{"formula": "a-Si3N4 with 4.3 NH2/nm² and 4.3 NH/nm²", "case": "C atom (bonded to 2 H, C and Ga; one of 3 alike) of intact adsorbed GaEt3, coverage 0.86 per nm²", "xc": "HSE06 ΔSCF on r2SCAN+rVV10 geometries", "remark": "not checked against measurements; one small patch, and a learned potential made the glass; the surface is metastable, as it has a lower form", "core-level C 1s binding-energy shift (relative to C bonded to 2 H, C and Ga in gaseous GaEt3) [eV]": -2.17}